crystal, space group, functional, largest atomic magnetic moment [μ_B], magnetization [T], "lowest energy among non-FM spin configurations, referenced to FM [meV per magnetic atom]"
BiFe2SbO6, Cmc2_1, r2SCAN+U, 3.79, 0.00, -164.9